Calculated properties

Task: estimate the r²SCAN result for Gd2SCl4 in C2/c.
Answer: volume per atom 23.9 Å3/atom

Q: What does PBEsol give for a neutral Ru vacancy (12-fold site) in YRu6As4 in P-6m2 (33-atom cell, from the pure elements)?
A: The formation energy is 0.69 eV.

Task: estimate the PBEsol result for Ba3SrCa2Tc2O12 in P-4.
Answer: near-Fermi-level density of states (DOS, window half-width ≈ 0.4 eV) 0.517 states/eV per atom and mixing energy relative to Ba2CaTcO6 and Sr2CaTcO6 in the I4/m structure 6.005 meV per atom

Q: What does rev-vdW-DF2 give for Pd3Se2 in Cmcm?
A: The near-Fermi-level density of states (DOS, window half-width ≈ 0.4 eV) is 0.641 states/eV per atom.

Q: What does r²SCAN+D3(BJ) give for AlIn5Ga2Te2Se6 in Pm?
A: The mh* (harmonic average over directions) is 0.270 m_e.

Task: estimate the HSE06 result for a neutral Ti-on-Cu antisite defect (next to 4 Co, 4 Cu and 6 Ti) in Ti4CoCu3 in I4mm (32-atom supercell).
Answer: near-Fermi-level density of states (DOS, window half-width ≈ 0.4 eV) 0.584 states/eV per atom

Q: What does HSE06 give for GaAl6P7 in R3?
A: The calculated maximum gap around the Fermi energy is 2.298 eV and the calculated HOMO-LUMO gap is 2.298 eV.

Task: estimate the optB86b-vdW result for the (110) face of RuPtNi2Al2 in P4mm (9.9 Å thick film).
Answer: electron work function 5.06 eV

Q: What does r²SCAN give for Sb substituting for Mo in scheelite-type BaMoO4 in I41/a (1 in 8)?
A: The total spin magnetic moment of the cell is 1 Bohr magnetons and the maximum spin magnetic moment on a single atom is 0.189 Bohr magnetons.

Task: estimate the HSE06 result for the (001) face of Ag2Zn3Ga2 in C2/m (19.6 Å thick film) (remark: doubtful: it includes the strain energy of another functional's geometry).
Answer: surface energy 0.72 J/m²

Q: What does r²SCAN give for Mg3Ga2SnO8 in Cm?
A: The calculated maximum gap around the Fermi energy is 3.056 eV and the calculated HOMO-LUMO gap is 3.056 eV.

Task: estimate the LDA result for a neutral O vacancy defect in Mg2ZrO4 in Fd-3m (28-atom cell, μi = μi(pure element)) (remark: doubtful: it includes the strain energy of another functional's geometry).
Answer: formation energy 7.21 eV

Q: What does MS1 give for SrCu4As2 in P42/mnm?
A: The near-Fermi-level density of states (DOS, window half-width ≈ 0.4 eV) is 0.246 states/eV per atom.

Task: estimate the TM result for the (001) face of ScTi3 in Cmcm (4.7 Å thick film).
Answer: near-Fermi-level density of states (DOS, window half-width ≈ 0.2 eV) 1.585 states/eV per atom

Q: What does r²SCAN+SOC give for the (100) face of IrPd3 in I4/mmm (7.8 Å thick film) (remark: doubtful: it includes the strain energy of another functional's geometry)?
A: The surface energy is 1.98 J/m².

Task: estimate the SevenNet-l3i5 (machine-learned potential) result for Ti3VO8 in Immm.
Answer: mixing energy relative to VO2 and TiO2 in the Pnnm structure 2.365 meV per atom

Q: What does SevenNet-0 (machine-learned potential) give for a Cu-on-Ni substitution in MgNiSi in P4/nmm (1-in-8 replacement)?
A: The energy of substitution is 0.84 eV.

Q: What does HSE06 give for the (10-10) face of Ca3STe2 in P63/mmc (11.0 Å thick film) (remark: doubtful: the cells may differ in a second way, such as a distortion that only some of them made, so their differences needn't come from the stated change)?
A: The calculated minimum direct energy gap is 1.106 eV.

Task: estimate the r²SCAN+rVV10 result for the (001) face of LaCrS3 in Pnma (19.4 Å thick film).
Answer: surface energy 1.04 J/m²

Task: estimate the HSE06 result for a neutral Pt vacancy defect in Pt2NiGa in P4/mmm (32-atom cell, μi = μi(pure element)) (remark: doubtful: it includes the strain energy of another functional's geometry).
Answer: formation energy 1.62 eV

Task: estimate the r²SCAN+D3(BJ) result for Bi3SbS3Te3 in Cm.
Answer: a 7.223 Å, cell length b 4.170 Å and lattice constant c 19.85 Å

Task: estimate the r²SCAN+rVV10 result for the (100) face of CaCo2Si2N in I4/mmm (7.4 Å thick film).
Answer: surface energy 2.17 J/m²

Task: estimate the PBEsol result for a Ti-on-Zr substitution (next to 4 Hf, 4 Zn and 4 Zr) in HfZr4Zn3 in P4/mmm (1-in-16 replacement) (remark: doubtful: it relaxed to a cell whose proportions differ from the given one's by over 8%).
Answer: energy of substitution 0.13 eV

Q: What does rev-vdW-DF2 give for the (100) face of Sr3Al2Sn2 in Immm (8.9 Å thick film) (remark: doubtful: it includes the strain energy of another functional's geometry)?
A: The surface energy is 0.88 J/m².

Q: What does r²SCAN give for a sheet of HfSbSe4 in C2/m (2 layers) (remark: doubtful)?
A: The electron work function is 5.76 eV.

Task: estimate the HSE06 result for Sc4Ge2N in I4/mmm.
Answer: near-Fermi-level density of states (DOS, window half-width ≈ 0.4 eV) 0.574 states/eV per atom

Task: estimate the B3LYP result for a neutral Zn vacancy defect (site 2 of 6) in Zn6S4SeTe in Cm (36-atom supercell).
Answer: calculated maximum gap around the Fermi energy 1.671 eV and calculated HOMO-LUMO gap 1.671 eV

Q: What does r²SCAN give for a (100) film of Sc2ZrIn (about 13 Å thick ({110} on the underlying tetragonal axes), with Li for the outermost Sc)?
A: The electron work function is 3.26 eV.

Task: estimate the HSE12 result for the (010) face of KCNSe in P21/c (11.2 Å thick film).
Answer: VBM depth below vacuum 6.27 eV

Task: estimate the WC result for MgLaInSiO6 in I-4.
Answer: electron effective mass m* 0.42 m_e

Q: What does HSE06 give for the (100) face of BaAgCuSb2 in P4/nmm (7.1 Å thick film)?
A: The electron work function is 4.11 eV.

Q: What does r²SCAN give for a (001)-cut slab of NiAu (~14 Å thick, outermost Au replaced by Pd)?
A: The near-Fermi-level density of states (DOS, window half-width ≈ 0.2 eV) is 0.634 states/eV per atom, the spin polarization near the Fermi level is -47.47 % and the maximum spin magnetic moment on a single atom is 0.903 Bohr magnetons.